Simulation summary

GaAlNP (Pmm2, no. 25)
functional: DFT (LDA)
remark: doubtful: it includes the strain energy of another functional's geometry
ΔE_f: -0.64 eV atom⁻¹

Sr2ScBiO6 (P4/mmm, no. 123)
functional: DFT-PBE
ΔE_f: -2.34 eV atom⁻¹

HfMoN2 (P-3m1)
functional: PET-OMat-S (machine-learned potential)
ΔE_f: -0.89 eV atom⁻¹

anti-Ruddlesden-Popper Sr4Sb2O (I4/mmm)
functional: DFT (LDA)
remark: doubtful: it includes the strain energy of another functional's geometry
ΔE_f: -1.74 eV atom⁻¹

SnZrSi2O8 (I-4m2)
functional: DFT-PBE
remark: doubtful: it includes the strain energy of another functional's geometry
ΔE_f: -2.55 eV atom⁻¹

RuCo6 (Cmcm, no. 63)
functional: DFT-r2SCAN
remark: doubtful: it includes the strain energy of another functional's geometry
ΔE_f: 0.32 eV atom⁻¹

AgBiO2 (P4mm, no. 99)
functional: DFT (LDA)
remark: doubtful: it includes the strain energy of another functional's geometry
ΔE_f: -0.78 eV atom⁻¹

TiPt7Si5Ge3 (Pm, no. 6)
functional: DFT (LDA)
ΔE_f: -0.60 eV atom⁻¹

Ta3SbS10 (P4mm, no. 99)
functional: DFT-PBE
ΔE_f: -0.33 eV atom⁻¹

Al4Se3S (P3m1, no. 156)
functional: MACE-MPA-0+D3(BJ) (machine-learned potential)
ΔE_f: -0.72 eV atom⁻¹

V2In3MnO9 (Ama2, no. 40)
functional: PBE+U
ΔE_f: -2.15 eV atom⁻¹

ScSbSTe2, 2D sheet
functional: LAK
ΔE_f: -0.85 eV atom⁻¹